r2SCAN predicts that Ga₂ZnIr (P4₂nm) (temperature: 300) has a lattice contribution to the thermal conductivity at 300 K, maximized over direction (Boltzmann equation, r2SCAN functional) of 4.14 W/(m·K), an isotope-pure κ_ph at T = 300 K, averaged over directions (BTE, r2SCAN) of 3.96 W/(m·K), a four-phonon contribution to the total scattering rate of heat-carrying phonons at 300 K (BTE, r2SCAN) of 6.8 %, a Λ_50 at 300 K (phonon BTE, r2SCAN) of 57.6 nm, a κ_ph,a (300 K, r2SCAN BTE) of 4.14 W/(m·K) and a r2SCAN lattice thermal conductivity κ_L in the b direction at 300 K from the phonon Boltzmann equation of 4.14 W/(m·K). r2SCAN+rVV10 gives AlReSi (I4mm) (temperature: 300, grain: 20) a lattice contribution to the thermal conductivity at 300 K, maximized over direction (Boltzmann equation, r2SCAN functional) of 25.60 W/(m·K), an isotope-pure κ_ph at T = 300 K, averaged over directions (BTE, r2SCAN) of 25.33 W/(m·K), a four-phonon contribution to the total scattering rate of heat-carrying phonons at 300 K (BTE, r2SCAN) of 2.2 %, a Λ_50 at 300 K (phonon BTE, r2SCAN) of 69.7 nm, a κ_ph,a (300 K, r2SCAN BTE) of 25.60 W/(m·K) and a r2SCAN lattice thermal conductivity κ_L in the b direction at 300 K from the phonon Boltzmann equation of 25.60 W/(m·K). r2SCAN+rVV10 predicts that Ga₂HgSiAs₄ (I-42m) (temperature: 300, grain: 50) has a lattice contribution to the thermal conductivity at 300 K, maximized over direction (Boltzmann equation, r2SCAN functional) of 7.56 W/(m·K), an isotope-pure κ_ph at T = 300 K, averaged over directions (BTE, r2SCAN) of 7.26 W/(m·K), a four-phonon contribution to the total scattering rate of heat-carrying phonons at 300 K (BTE, r2SCAN) of 17.2 %, a Λ_50 at 300 K (phonon BTE, r2SCAN) of 63.3 nm, a κ_ph,a (300 K, r2SCAN BTE) of 7.56 W/(m·K) and a r2SCAN lattice thermal conductivity κ_L in the b direction at 300 K from the phonon Boltzmann equation of 7.56 W/(m·K). r2SCAN predicts that α-TaO₅P has a lattice contribution to the thermal conductivity at 300 K, maximized over direction (Boltzmann equation, r2SCAN functional) of 12.74 W/(m·K). r2SCAN predicts that Ga₄CdON₄ (P3m1) (temperature: 300) has a lattice contribution to the thermal conductivity at 300 K, maximized over direction (Boltzmann equation, r2SCAN functional) of 67.22 W/(m·K), an isotope-pure κ_ph at T = 300 K, averaged over directions (BTE, r2SCAN) of 58.75 W/(m·K), a four-phonon contribution to the total scattering rate of heat-carrying phonons at 300 K (BTE, r2SCAN) of 7.7 %, a Λ_50 at 300 K (phonon BTE, r2SCAN) of 87.2 nm, a κ_ph,a (300 K, r2SCAN BTE) of 67.22 W/(m·K) and a r2SCAN lattice thermal conductivity κ_L in the b direction at 300 K from the phonon Boltzmann equation of 67.22 W/(m·K). r2SCAN+rVV10 predicts that AlMg₂AgSe₄ (I-42m) has a lattice contribution to the thermal conductivity at 300 K, maximized over direction (Boltzmann equation, r2SCAN functional) of 2.55 W/(m·K). r2SCAN+rVV10 predicts that ThOSe (P4/nmm) (temperature: 300) has a lattice contribution to the thermal conductivity at 300 K, maximized over direction (Boltzmann equation, r2SCAN functional) of 9.61 W/(m·K), an isotope-pure κ_ph at T = 300 K, averaged over directions (BTE, r2SCAN) of 8.30 W/(m·K), a four-phonon contribution to the total scattering rate of heat-carrying phonons at 300 K (BTE, r2SCAN) of 4.7 %, a Λ_50 at 300 K (phonon BTE, r2SCAN) of 20.6 nm, a κ_ph,a (300 K, r2SCAN BTE) of 9.61 W/(m·K) and a r2SCAN lattice thermal conductivity κ_L in the b direction at 300 K from the phonon Boltzmann equation of 9.61 W/(m·K). r2SCAN gives Be₇GeN₆ (C222) (temperature: 300) a lattice contribution to the thermal conductivity at 300 K, maximized over direction (Boltzmann equation, r2SCAN functional) of 34.45 W/(m·K), an isotope-pure κ_ph at T = 300 K, averaged over directions (BTE, r2SCAN) of 32.59 W/(m·K), a four-phonon contribution to the total scattering rate of heat-carrying phonons at 300 K (BTE, r2SCAN) of 1.9 %, a Λ_50 at 300 K (phonon BTE, r2SCAN) of 96.7 nm, a κ_ph,a (300 K, r2SCAN BTE) of 27.14 W/(m·K) and a r2SCAN lattice thermal conductivity κ_L in the b direction at 300 K from the phonon Boltzmann equation of 34.45 W/(m·K). r2SCAN gives PdKCsC₂ (P3m1) (temperature: 300) a lattice contribution to the thermal conductivity at 300 K, maximized over direction (Boltzmann equation, r2SCAN functional) of 8.17 W/(m·K), an isotope-pure κ_ph at T = 300 K, averaged over directions (BTE, r2SCAN) of 3.25 W/(m·K), a four-phonon contribution to the total scattering rate of heat-carrying phonons at 300 K (BTE, r2SCAN) of 19.7 %, a Λ_50 at 300 K (phonon BTE, r2SCAN) of 10.8 nm, a κ_ph,a (300 K, r2SCAN BTE) of 0.71 W/(m·K) and a r2SCAN lattice thermal conductivity κ_L in the b direction at 300 K from the phonon Boltzmann equation of 0.71 W/(m·K). r2SCAN+rVV10 gives BeZnSe₂ (I-42d) (temperature: 300, grain: 20) a lattice contribution to the thermal conductivity at 300 K, maximized over direction (Boltzmann equation, r2SCAN functional) of 18.75 W/(m·K), an isotope-pure κ_ph at T = 300 K, averaged over directions (BTE, r2SCAN) of 19.97 W/(m·K), a four-phonon contribution to the total scattering rate of heat-carrying phonons at 300 K (BTE, r2SCAN) of 8.0 %, a Λ_50 at 300 K (phonon BTE, r2SCAN) of 175.5 nm, a κ_ph,a (300 K, r2SCAN BTE) of 18.75 W/(m·K) and a r2SCAN lattice thermal conductivity κ_L in the b direction at 300 K from the phonon Boltzmann equation of 18.75 W/(m·K). r2SCAN predicts that BeTa2SiO8 (I-4m2) (temperature: 300) has a lattice contribution to the thermal conductivity at 300 K, maximized over direction (Boltzmann equation, r2SCAN functional) of 14.43 W/(m·K), an isotope-pure κ_ph at T = 300 K, averaged over directions (BTE, r2SCAN) of 13.90 W/(m·K), a four-phonon contribution to the total scattering rate of heat-carrying phonons at 300 K (BTE, r2SCAN) of 3.8 %, a Λ_50 at 300 K (phonon BTE, r2SCAN) of 57.8 nm, a κ_ph,a (300 K, r2SCAN BTE) of 14.43 W/(m·K) and a r2SCAN lattice thermal conductivity κ_L in the b direction at 300 K from the phonon Boltzmann equation of 14.43 W/(m·K). r2SCAN predicts that Be6SiO8 (P-42m) (temperature: 300) has a lattice contribution to the thermal conductivity at 300 K, maximized over direction (Boltzmann equation, r2SCAN functional) of 107.70 W/(m·K), an isotope-pure κ_ph at T = 300 K, averaged over directions (BTE, r2SCAN) of 104.47 W/(m·K), a four-phonon contribution to the total scattering rate of heat-carrying phonons at 300 K (BTE, r2SCAN) of 1.9 %, a Λ_50 at 300 K (phonon BTE, r2SCAN) of 101.9 nm, a κ_ph,a (300 K, r2SCAN BTE) of 100.74 W/(m·K) and a r2SCAN lattice thermal conductivity κ_L in the b direction at 300 K from the phonon Boltzmann equation of 100.74 W/(m·K).